rev-vdW-DF2 run on reaction Ru(cymene)(chd)(g) + 5 CH3CH2OH(g) → Ru(s) + 5 CH3CHO(g) + 8 C2H4(g), chd: 1,3-cyclohexadiene, cymene: p-cymene (remark: this method missed its lab check, putting depositions too far uphill) finished: reaction energy without zero-point or thermal corrections = 7.37 eV, ΔG_rxn (200 °C, each gas at 1 bar) = 0.56 eV, ΔG_rxn (300 °C, each gas at 1 bar) = -0.66 eV, ΔG_rxn (400 °C, each gas at 1 bar) = -1.87 eV
r2SCAN+rVV10//rev-vdW-DF2 run on reaction MoO2I2(g) + 4 CH3OH(g) → Mo(s) + 4 HCHO(g) + 2 H2(g) + I2(g) + 2 H2O(g) (remark: this method missed its lab check, putting depositions too far uphill) finished: reaction energy without zero-point or thermal corrections = 5.83 eV, ΔG_rxn (200 °C, each gas at 1 bar) = 2.68 eV, ΔG_rxn (300 °C, each gas at 1 bar) = 2.18 eV, ΔG_rxn (400 °C, each gas at 1 bar) = 1.68 eV